Simulation summary

Ga3Ge (space group Fm-3m, #225)
functional: r²SCAN+rVV10
ρ_calc: 6.48 g/cm³
E_compound − E_competing phases: 252 meV per atom
cohesive energy (E_coh): 3.04 eV per atom
electronic DOS g(EF): 0.42 per eV per atom

Hg2SeS (space group P-4m2)
functional: r²SCAN+rVV10
ρ_calc: 7.80 g/cm³
E_compound − E_competing phases: 38 meV per atom
cohesive energy (E_coh): 2.03 eV per atom
electronic DOS g(EF): 0.01 per eV per atom

F4InO2Sb (space group P21/c, #14)
functional: r²SCAN+rVV10
ρ_calc: 5.58 g/cm³
E_compound − E_competing phases: 17 meV per atom
cohesive energy (E_coh): 4.13 eV per atom

SnSi2O5 (space group P21/c)
functional: r2SCAN
ρ_calc: 3.32 g/cm³
E_compound − E_competing phases: 36 meV per atom
cohesive energy (E_coh): 5.93 eV per atom

LaMn7Pt24 (space group Pm-3m, #221)
functional: r2SCAN
ρ_calc: 17.48 g/cm³
E_compound − E_competing phases: 65 meV per atom
cohesive energy (E_coh): 5.61 eV per atom
electronic DOS g(EF): 0.80 per eV per atom

CaF2-type NiSi2
functional: r2SCAN
ρ_calc: 4.89 g/cm³
cohesive energy (E_coh): 5.01 eV per atom
electronic DOS g(EF): 0.268 per eV per atom
measured: density 4.859 g/cm³ (C1, X-ray)

K2La2Se3 (space group R-3m)
functional: r²SCAN+rVV10
ρ_calc: 3.92 g/cm³
E_compound − E_competing phases: 25 meV per atom
cohesive energy (E_coh): 4.46 eV per atom
electronic DOS g(EF): 0.39 per eV per atom

Bi4O3Sr9 (space group I4mm, #107)
functional: r2SCAN
ρ_calc: 5.72 g/cm³
E_compound − E_competing phases: 35 meV per atom
cohesive energy (E_coh): 3.94 eV per atom

Sr3SiO5 (space group P4/ncc)
functional: r2SCAN
ρ_calc: 4.72 g/cm³
E_compound − E_competing phases: 6 meV per atom
cohesive energy (E_coh): 5.91 eV per atom

BaLi2Si (space group Pmmn, #59)
functional: r²SCAN+rVV10
ρ_calc: 3.04 g/cm³
E_compound − E_competing phases: -21 meV per atom
cohesive energy (E_coh): 2.92 eV per atom
electronic DOS g(EF): 0.08 per eV per atom
measured: density 2.95 g/cm³ (experimental)

Cd8Mn4Ni8W (space group P4/m, #83)
functional: r2SCAN
ρ_calc: 8.38 g/cm³
E_compound − E_competing phases: 185 meV per atom
cohesive energy (E_coh): 3.12 eV per atom
electronic DOS g(EF): 0.37 per eV per atom

rutile O2Sn
functional: r2SCAN
ρ_calc: 6.90 g/cm³
cohesive energy (E_coh): 4.85 eV per atom
measured: density 6.85 g/cm³ (rutile), cohesive energy 1381.1 kJ/mol (enthalpy of atomisation at 298.15 K)

S38Ta6V13W (space group P-3, #147)
functional: r2SCAN
ρ_calc: 4.72 g/cm³
E_compound − E_competing phases: 37 meV per atom
cohesive energy (E_coh): 5.05 eV per atom
electronic DOS g(EF): 0.22 per eV per atom

GaLi2 (space group P6/mmm, #191)
functional: r2SCAN
ρ_calc: 3.09 g/cm³
cohesive energy (E_coh): 2.29 eV per atom
electronic DOS g(EF): 0.249 per eV per atom

B2Nb3 (space group P4/mbm, #127)
functional: r2SCAN
ρ_calc: 7.86 g/cm³
E_compound − E_competing phases: -32 meV per atom
cohesive energy (E_coh): 7.05 eV per atom
electronic DOS g(EF): 0.27 per eV per atom
measured: density 7.906 g/cm³ (X-ray density)

As7Mg6Ni16 (space group Fm-3m, #225)
functional: r2SCAN
ρ_calc: 7.16 g/cm³
E_compound − E_competing phases: 8 meV per atom
cohesive energy (E_coh): 3.96 eV per atom
electronic DOS g(EF): 0.42 per eV per atom

wurtzite BeO (space group P63mc)
functional: r²SCAN+rVV10
ρ_calc: 3.04 g/cm³
cohesive energy (E_coh): 6.39 eV per atom
measured: density 3.02 g/cm³ (theoretical density), cohesive energy 1172 kJ/mol, or 6.073 eV per atom (heats of formation)

Rb3Ga13As10 (space group Pm-3)
functional: r2SCAN
ρ_calc: 5.05 g/cm³
E_compound − E_competing phases: 58 meV per atom
cohesive energy (E_coh): 3.00 eV per atom
electronic DOS g(EF): 0.03 per eV per atom

BaIrSi (space group Cmce)
functional: PBEsol
ρ_calc: 7.73 g/cm³
E_compound − E_competing phases: 51 meV per atom
electronic DOS g(EF): 0.42 per eV per atom

BiLa7O12 (space group P3m1, #156)
functional: r²SCAN+rVV10
ρ_calc: 7.06 g/cm³
E_compound − E_competing phases: 11 meV per atom
cohesive energy (E_coh): 6.76 eV per atom

Bi18KLa4Ti12 (space group Cmmm, #65)
functional: r²SCAN+rVV10
ρ_calc: 9.03 g/cm³
E_compound − E_competing phases: 5 meV per atom
cohesive energy (E_coh): 4.05 eV per atom
electronic DOS g(EF): 0.50 per eV per atom

Nb2NiO9Sr3 (space group P-3c1, #165)
functional: r²SCAN+U
ρ_calc: 5.67 g/cm³

O3PbTc (space group I4/mcm, #140)
functional: r2SCAN
ρ_calc: 9.29 g/cm³
E_compound − E_competing phases: 14 meV per atom
cohesive energy (E_coh): 5.02 eV per atom

CsThPa2O3N3 (space group C2/m)
functional: r²SCAN+rVV10
ρ_calc: 8.42 g/cm³
E_compound − E_competing phases: 84 meV per atom
cohesive energy (E_coh): 7.03 eV per atom

Bi2Cs2InZn (space group P-4m2, #115)
functional: r²SCAN+rVV10
ρ_calc: 6.25 g/cm³
E_compound − E_competing phases: 38 meV per atom
cohesive energy (E_coh): 2.22 eV per atom
electronic DOS g(EF): 0.11 per eV per atom

NaCl-type SrTe
functional: r²SCAN+rVV10
ρ_calc: 4.81 g/cm³
cohesive energy (E_coh): 4.25 eV per atom
measured: density 4.83 g/cm³ (rock-salt), cohesive energy 660 kJ/mol (heats of formation)

N6Zr5 (space group P-3m1, #164)
functional: r2SCAN
ρ_calc: 6.64 g/cm³
cohesive energy (E_coh): 6.99 eV per atom
electronic DOS g(EF): 0.148 per eV per atom

BaIn2Se4 (space group Pnma, #62)
functional: r²SCAN+rVV10
ρ_calc: 6.06 g/cm³
E_compound − E_competing phases: 41 meV per atom
cohesive energy (E_coh): 3.83 eV per atom

Cd7GaPTe31Zn24 (space group R3m, #160)
functional: HSEsol
ρ_calc: 5.75 g/cm³
E_compound − E_competing phases: 19 meV per atom

OsPrSi (space group Pnma, #62)
functional: r2SCAN
ρ_calc: 10.35 g/cm³
E_compound − E_competing phases: 124 meV per atom
electronic DOS g(EF): 0.73 per eV per atom

In4Sb2Te3 (space group Imm2)
functional: r²SCAN+rVV10
ρ_calc: 5.59 g/cm³
E_compound − E_competing phases: 26 meV per atom
cohesive energy (E_coh): 2.94 eV per atom

AuCu (space group I41/amd, #141)
functional: r2SCAN
ρ_calc: 14.77 g/cm³
E_compound − E_competing phases: 21 meV per atom
cohesive energy (E_coh): 3.69 eV per atom
electronic DOS g(EF): 0.28 per eV per atom
measured: AuCu (tetra-auricupride, P4/mmm): density 15.03 g/cm³